First-principles data

Crystal; Space group; System; Theory; Remark; Result
amorphous oxide of In and Ga in the atomic ratio 1:2; -; "O atom (bonded to 2 In and 1 Ga; 3.61 Å from the defect) at interstitial H (charge -1; as a hydroxyl; nearest metals Ga at 2.5 Å, Ga at 2.6 Å, In at 2.8 Å, In at 3.0 Å and In at 3.1 Å)"; LAK on r2SCAN geometries; "such values missed their lab check; a learned potential made the glass; metals trap two of the electrons, and in HSE06 such forms are almost never as stable as charge +1; includes a lasting rearrangement of the glass"; quadrupole coupling C_Q of ¹⁷O 5.75 MHz
reaction H2* → 2 H* on Al-terminated RuAl(100) precovered with 7.4 CH3 per nm²; -; surface cell area 1.07 nm²; r2SCAN+rVV10//rev-vdW-DF2; the same calculation in rev-vdW-DF2 missed its lab check on clean surfaces' barriers; "reverse activation barrier from the separately adsorbed products 1.94 eV; energy of the transition state relative to the gas-phase reactant 0.88 eV; energy of the transition state less that on the clean surface, both relative to the gas 0.08 eV"
H_i in a-In-Sn-O (In:Sn = 5:1); -; q = +1, H attached to an O that binds Sn at 2.08 Å, In at 2.21 Å and In at 2.43 Å, with the second-nearest O 1.95 Å from H; r2SCAN; "a learned potential made the glass; this method's wavenumbers just missed their lab check"; "harmonic O-H stretch wavenumber 3572 cm-1; O-H bond length 0.974 Å; Bader charge of H 0.60 e"
β-Si3N4; -; Sr atom occupying a Si lattice site, q = -2, off-site relaxation to a geometry resembling Sr_i + neighboring vacancy; PBEsol; its small supercell probably lowers the symmetry; "distance from Sr to N (the nearest N among the neighbors of Sr and of its starting site) 2.34 Å; stretching force constant between Sr and N (the nearest N among the neighbors of Sr and of its starting site) 5.8 eV/Å²; distance from Sr to N (the 2nd to 3rd nearest N among the neighbors of Sr and of its starting site) 2.46 Å; stretching force constant between Sr and N (the 2nd to 3rd nearest N among the neighbors of Sr and of its starting site) 2.9 eV/Å²; distance from Sr to N (the 4th nearest N among the neighbors of Sr and of its starting site) 2.51 Å; stretching force constant between Sr and N (the 4th nearest N among the neighbors of Sr and of its starting site) 2.7 eV/Å²"
amorphous In-Ga-Zn-O (In:Ga:Zn = 2:1:1); -; "O atom (bonded to 2 In and 2 Zn; 3.79 Å from the defect) at an O vacancy with one H 2.1 Å away (charge -1; as H on metal; the missing O was bonded to 2 In and 1 Ga; the metals nearest to the vacant site are Ga at 1.5 Å, In at 1.7 Å, In at 2.3 Å, Ga at 3.8 Å and In at 3.9 Å)"; HSE06 on r2SCAN geometries; "such values missed their lab check; a learned potential made the glass; metals trap two of the electrons, and in HSE06 such forms are almost never as stable as charge +1"; quadrupole coupling C_Q of ¹⁷O 4.51 MHz
wurtzite GaN; P63mc; P on N's site next to interstitial N, charge +1, C1 symmetry, local vibrational mode: the 2nd highest of 6 found about its light atoms; r2SCAN; may lie within the host's longitudinal optical band; "harmonic wavenumber 763 cm-1; harmonic wavenumber (¹⁵N in place of ¹⁴N at the defect's N) 761 cm-1"
a free-standing (101) film of 6 cation layers cut from tetragonal (P42/nmc) Hf0.5Zr0.5O2; -; indexed on a 3.6 × 3.6 × 5.2 Å cell, Hf and Zr in alternate planes, bare, doped with 2 Sm for Hf and 1 O vacancy per 45 Å² cell, dopants in the middle layers; LDA on r2SCAN+rVV10 geometries; "not checked against measurements; the doped film is only metastable; includes a rearrangement of a face"; "solution energy (taking up bixbyite Sm2O3 and giving off monoclinic HfO2) -0.289 eV per Sm; magnitude of the change on doping in the vacuum-level step 0.46 eV"
amorphous In-Ga-Zn-O (In:Ga:Zn = 1:3:6); -; O atom (neighbours Zn at 1.89 Å (which has 4 O), Zn at 1.89 Å (4 O), In at 2.02 Å (5 O)), undefected host, quenched structure no. 7, broadening width 1 eV, energies corrected to reproduce the experimental peak in ZnO; r2SCAN with a full core hole; "such values missed their lab check; a learned potential made the glass"; "onset of the O K-edge absorption (where the cross-section reaches 0.25 Mb) 531.66 eV; centroid of the O K-edge absorption (over 528 to 548 eV) 538.51 eV; peak energy of the O K-edge absorption (1st of 2 peaks) 536.6 eV; peak energy of the O K-edge absorption (2nd of 2 peaks) 540.1 eV"